Simulation summary

single tungsten adatom at a close-packed step of Pt(100) by transition-state theory on PBEsol with r2SCAN+rVV10's prefactor (remark: the same calculation in r2SCAN+rVV10 missed its lab check on barriers; the adatom is metastable, as it's lower once it enters or rearranges the surface) → step-down hop rate per path at 25 °C 5.4e-28 s⁻¹, step-down hop rate per path at 100 °C 5.4e-20 s⁻¹, step-down hop rate per path at 250 °C 7.1e-11 s⁻¹, step-down hop rate per path at 400 °C 8.1e-06 s⁻¹
single Zr atom adsorbed at the B step edge (triangular microfacet) of Ir(111) by transition-state theory on PBEsol with r2SCAN+rVV10's prefactor (remark: the same calculation in r2SCAN+rVV10 missed its lab check on barriers) → step-down hop rate per path at 25 °C 0.069 s⁻¹, step-down hop rate per path at 100 °C 36 s⁻¹, step-down hop rate per path at 250 °C 45000 s⁻¹, step-down hop rate per path at 400 °C 2.3e+06 s⁻¹
single Cr atom adsorbed at the B step edge (triangular microfacet) of Au(111) by transition-state theory on RPBE with r2SCAN+rVV10's prefactor (remark: the same calculation in r2SCAN+rVV10 missed its lab check on barriers) → step-down hop rate per path at 25 °C 2.7e+06 s⁻¹, step-down hop rate per path at 100 °C 4.2e+07 s⁻¹, step-down hop rate per path at 250 °C 9.6e+08 s⁻¹, step-down hop rate per path at 400 °C 5.4e+09 s⁻¹